First-principles data

SnRbCsCl6 (F-43m, No. 216) / GGA-PBEsol (remark: doubtful) / direction-averaged hole mass m_h (harmonic mean): 1.540 m0
cadmium dichloride (R-3m, No. 166), two-dimensional (2D) nanosheet, 3 monolayers / rev-vdW-DF2 (remark: doubtful) / direction-averaged hole mass m_h (harmonic mean): 4.486 m0
CdZn2Mg4O7 (C2/m, No. 12) / r2SCAN meta-GGA / direction-averaged hole mass m_h (harmonic mean): 1.244 m0 / enthalpy of mixing ΔH_mix from the C2/m end members Mg4Zn3O7 and Mg4Cd3O7: 20.41 meV/atom
ZrGeSi4N8 (Pm, No. 6) / GFN1-xTB (tight binding) (remark: doubtful) / direction-averaged hole mass m_h (harmonic mean): 2.278 m0
GeHfSiO6 (P2, No. 3) / GGA-PBEsol (remark: doubtful) / direction-averaged hole mass m_h (harmonic mean): 2.598 m0
InAl3As2Sb2 (Fmm2, No. 42) / r2SCAN+D3(BJ) / direction-averaged hole mass m_h (harmonic mean): 0.184 m0
Ga5P4Sb (Imm2, No. 44) / GGA-PBEsol / direction-averaged hole mass m_h (harmonic mean): 0.277 m0
alpha-gallium(III) arsenate / r2SCAN meta-GGA (remark: doubtful) / direction-averaged hole mass m_h (harmonic mean): 3.586 m0
MoSeTe (Cm, No. 8) / DFT-LDA / direction-averaged hole mass m_h (harmonic mean): 1.635 m0
ZrHf2S4Te2 (C2/m, No. 12), two-dimensional (2D) nanosheet, 1L / r2SCAN+D3(BJ) / direction-averaged hole mass m_h (harmonic mean): 0.249 m0
In2Al8P5Sb2As3 (Cm) / GGA-PBEsol / direction-averaged hole mass m_h (harmonic mean): 0.317 m0 / enthalpy of mixing ΔH_mix from the Cm end members In2Al8P5Sb5 and In2Al8P5As5: 8.095 meV/atom
Zn4SSeTe2 (Cm, No. 8) / GGA-PBE / direction-averaged hole mass m_h (harmonic mean): 0.210 m0 / modulus of rigidity (Hill average): 25.62 GPa / aggregate Young's modulus Y (VRH): 65.88 GPa
3R-molybdenum(IV) selenide, two-dimensional (2D) nanosheet, 2 monolayers / r2SCAN+D3(BJ) / direction-averaged hole mass m_h (harmonic mean): 1.351 m0
AlScBaB2O7 (R3, No. 146) / r2SCAN meta-GGA (remark: doubtful) / direction-averaged hole mass m_h (harmonic mean): 3.324 m0
InPN2O (Cm, No. 8) / revPBE (remark: doubtful) / direction-averaged hole mass m_h (harmonic mean): 2.338 m0
bismuth selenide iodide (Pnma, No. 62) / rev-vdW-DF2 (remark: doubtful) / direction-averaged hole mass m_h (harmonic mean): 0.604 m0
Sn3Se2S4 (P-1, No. 2) / PBE+D3(BJ) / direction-averaged hole mass m_h (harmonic mean): 0.664 m0
yttrium trichloride (C2/m, No. 12), two-dimensional (2D) nanosheet, 2 monolayers / r2SCAN+D3(BJ) (remark: doubtful) / direction-averaged hole mass m_h (harmonic mean): 4.689 m0
La2Y2ScAl3O12 (P-4) / GGA-PBEsol / direction-averaged hole mass m_h (harmonic mean): 1.087 m0
SnHf3Ge2Si2O16 (P1, No. 1) / GGA-PBEsol (remark: doubtful) / direction-averaged hole mass m_h (harmonic mean): 3.073 m0
Al4AsSb3 (P-43m) / PBE+D3(BJ) / direction-averaged hole mass m_h (harmonic mean): 0.184 m0 / modulus of rigidity (Hill average): 31.46 GPa / aggregate Young's modulus Y (VRH): 79.99 GPa / c11: 87.02 GPa / c12: 43.91 GPa / c44: 40.53 GPa
Cd5SSe2Te2 (Cm) / GLLB-SC (remark: doubtful) / direction-averaged hole mass m_h (harmonic mean): 0.226 m0
Al2ClF5 (I4/mmm) / vdW-DF-cx (remark: doubtful) / direction-averaged hole mass m_h (harmonic mean): 1.716 m0
spinel CdIn2O4 (Fd-3m) / GGA-PBE (remark: doubtful) / direction-averaged hole mass m_h (harmonic mean): 2.764 m0
BaSrZn2O2S2 (Amm2) / GGA-PBEsol / direction-averaged hole mass m_h (harmonic mean): 0.642 m0 / modulus of rigidity (Hill average): 39.78 GPa / aggregate Young's modulus Y (VRH): 100.4 GPa / maximum phonon frequency at Γ (simulation cell): 613.4 1/cm / enthalpy of mixing ΔH_mix from the Cmcm end members SrZnOS and BaZnOS: 4.722 meV/atom
cubic caesium silver antimony chloride / GGA-PBEsol / direction-averaged hole mass m_h (harmonic mean): 0.369 m0
TiZr2HfO8 (C222, No. 21) / GGA-PBEsol (remark: doubtful) / direction-averaged hole mass m_h (harmonic mean): 2.788 m0
GaInSe2 (R3m, No. 160), two-dimensional (2D) nanosheet, 4 monolayers / optB88-vdW / direction-averaged hole mass m_h (harmonic mean): 1.298 m0
Al3Ga4InSb4As4 (Pm, No. 6) / r2SCAN+D3(BJ) / direction-averaged hole mass m_h (harmonic mean): 0.134 m0
Hf4Sr2PbBaO12 (P4/mmm, No. 123) / r2SCAN meta-GGA (remark: doubtful) / direction-averaged hole mass m_h (harmonic mean): 1.399 m0
2H-WTe2 (P63/mmc), sheet, 3 layers / rVV10 (remark: doubtful) / direction-averaged hole mass m_h (harmonic mean): 0.416 m0
MgZn4S4O (Imm2) / r2SCAN meta-GGA / direction-averaged hole mass m_h (harmonic mean): 0.586 m0 / maximum phonon frequency at Γ (simulation cell): 466.5 1/cm / enthalpy of mixing ΔH_mix from the Imm2 end members MgZn4O5 and MgZn4S5: 4.369 meV/atom